Computed values

According to r2SCAN with spin–orbit coupling, holes in the valence band of SrCa6O17P4 (R-3m) (remark: The holes are so heavy that they may hop rather than move in bands, which the calculation assumes) has a highest power factor over relaxation time (300 K) of 7.5 ×10¹⁰ W/(m K² s), a highest power factor over relaxation time (600 K) of 6.4 ×10¹⁰ W/(m K² s) and a highest power factor over relaxation time (900 K) of 5.1 ×10¹⁰ W/(m K² s).